DFT results

ScMg₂ (space group P6₃/mmc), neutral vacant Sc site, supercell size: 24 atoms, chemical potential limit: Mg-rich / LAK (remark: doubtful: it includes the strain energy of another functional's geometry) / E_f 1.93 eV
rock salt ScN, neutral interstitial N, supercell size: 54 atoms, chemical potential limit: Sc-rich / PET-OMat-S (machine-learned potential) / E_f 7.55 eV
In₃As₂Sb (space group Pm), neutral Sb-on-In antisite defect (site 1 of 6), vs. pure elements, 24 atoms/cell / SevenNet-0+D3(BJ) (machine-learned potential) / E_f 0.89 eV
TiMgO₃, neutral Ti-on-Mg antisite defect in a sheet, vs. pure elements, 30 atoms/cell / r²SCAN+D3(BJ)-ATM (remark: doubtful: it includes the strain energy of another functional's geometry) / E_f 0.72 eV
C15 ZrV2 (space group Fd-3m), neutral Zr vacancy, 24-atom cell, V-rich / SevenNet-l3i5 (machine-learned potential) / E_f 3.15 eV
Si₃C (space group P4̄m2), neutral vacant C site, supercell size: 32 atoms, chemical potential limit: Si-rich / DFT (PBE) / E_f 2.12 eV
ordered TaMoS₀.₅Se₃.₅ (space group P3m1), neutral vacant Mo site (site 1 of 2), vs. pure elements, 36 atoms/cell / rVV10 (remark: doubtful: it includes the strain energy of another functional's geometry) / E_f 4.73 eV
ordered InP₀.₈As₀.₂ (space group Cm), neutral vacant P site (site 2 of 4), vs. pure elements, 30 atoms/cell / r2SCAN meta-GGA / E_f 2.99 eV
cubic SnBaO₃, neutral Li interstitial defect, vs. pure elements, 35 atoms/cell / MACE-MPA-0 (machine-learned potential) / E_f -0.09 eV
Au₃PtSr₄As₄ (space group P6₃/mmc), neutral O interstitial defect, vs. pure elements, 24 atoms/cell / r2SCAN meta-GGA (remark: doubtful: it includes the strain energy of another functional's geometry) / E_f -2.41 eV
Ca2Si3C (space group R32), neutral Ca vacancy (next to 2 C, 6 Ca and 12 Si), 24-atom cell, from the pure elements / r2SCAN meta-GGA (remark: doubtful: it includes the strain energy of another functional's geometry) / E_f 2.44 eV
spinel Sn₃N₄, neutral vacant Sn site (6-fold site), supercell size: 28 atoms, chemical potential limit: Sn-rich / DFT (PBEsol) (remark: doubtful) / E_f 7.88 eV